- gaseous OsO, name: osmium monoxide: binary-encounter-Bethe (BEB) theory on G0W0 levels//ωB97X-D3(BJ) (remark: not checked against measurements; a ground state's spin is unsure; spin-contaminated; lacks the spin-orbit correction) peak total electron-impact ionization cross section 8.25 Å², electron energy at the peak of the ionization cross section 71 eV
- gaseous InMe(OSiH3), name: methyl(siloxo)indium: binary-encounter-Bethe (BEB) theory on Hartree-Fock orbitals with an ωB97M-V threshold (remark: this method missed its lab check) peak total electron-impact ionization cross section 12.4 Å²
- gaseous SnCl2(CO), name: carbonyldichlorotin: binary-encounter-Bethe (BEB) theory on G0W0 levels//ωB97X-D3(BJ) (remark: this method missed its lab check) peak total electron-impact ionization cross section 14.1 Å²
- gaseous SeH(tBu), name: (tert-butyl)hydridoselenium: binary-encounter-Bethe (BEB) theory on G0W0 levels//ωB97X-D3(BJ) (remark: this method missed its lab check) peak total electron-impact ionization cross section 16.7 Å²
- gaseous Cu(acac)(PF3), name: (acetylacetonato)(trifluorophosphine)copper: binary-encounter-Bethe (BEB) theory on G0W0 levels//ωB97X-D3(BJ) (remark: not checked against measurements) peak total electron-impact ionization cross section 24.9 Å², electron energy at the peak of the ionization cross section 95 eV
- gaseous Te(OH), name: hydroxotellurium: binary-encounter-Bethe (BEB) theory on Hartree-Fock orbitals with an ωB97M-V threshold (remark: this method missed its lab check) peak total electron-impact ionization cross section 6.72 Å²
- gaseous Al(MeCp)Me2, name: dimethyl(methylcyclopentadienyl)aluminium: binary-encounter-Bethe (BEB) theory on Hartree-Fock orbitals with an ωB97M-V threshold (remark: this method missed its lab check) peak total electron-impact ionization cross section 22.3 Å²
- gaseous Ir(MeCp)(chd), name: (1,3-cyclohexadiene)(methylcyclopentadienyl)iridium: binary-encounter-Bethe (BEB) theory on G0W0 levels//ωB97X-D3(BJ) (remark: not checked against measurements) peak total electron-impact ionization cross section 39.8 Å², electron energy at the peak of the ionization cross section 69 eV
- gaseous SiCl2(PMe3), name: dichloro(trimethylphosphine)silicon: binary-encounter-Bethe (BEB) theory on G0W0 levels//ωB97X-D3(BJ) (remark: this method missed its lab check) peak total electron-impact ionization cross section 24.4 Å²
- gaseous Pb(OH)2, name: dihydroxolead: binary-encounter-Bethe (BEB) theory on Hartree-Fock orbitals with an ωB97M-V threshold (remark: this method missed its lab check; too low, as an outer core shell is left out) peak total electron-impact ionization cross section 7.34 Å²
- gaseous BMe(NMe2)2, name: bis(dimethylamino)(methyl)borane: binary-encounter-Bethe (BEB) theory on G0W0 levels//ωB97X-D3(BJ) (remark: this method missed its lab check) peak total electron-impact ionization cross section 22.5 Å²
- gaseous SiMeBr3, name: tribromo(methyl)silane: binary-encounter-Bethe (BEB) theory on Hartree-Fock orbitals with an ωB97M-V threshold (remark: this method missed its lab check) peak total electron-impact ionization cross section 16.8 Å²
- gaseous CrO2(NMe2)2, name: bis(dimethylamido)dioxochromium: binary-encounter-Bethe (BEB) theory on G0W0 levels//ωB97X-D3(BJ) (remark: not checked against measurements) peak total electron-impact ionization cross section 23.6 Å², electron energy at the peak of the ionization cross section 82 eV
- gaseous ZnCl(hfac), name: chloro(hexafluoroacetylacetonato)zinc: binary-encounter-Bethe (BEB) theory on Hartree-Fock orbitals with an ωB97M-V threshold (remark: this method missed its lab check) peak total electron-impact ionization cross section 19.5 Å²
- gaseous B(SMe)3, name: tris(methanethiolato)borane: binary-encounter-Bethe (BEB) theory on Hartree-Fock orbitals with an ωB97M-V threshold (remark: this method missed its lab check) peak total electron-impact ionization cross section 21.5 Å²
- gaseous iPr-amd, name: the neutral radical of the N,N'-diisopropylacetamidinato ligand: binary-encounter-Bethe (BEB) theory on G0W0 levels//ωB97X-D3(BJ) (remark: this method missed its lab check) peak total electron-impact ionization cross section 26.9 Å²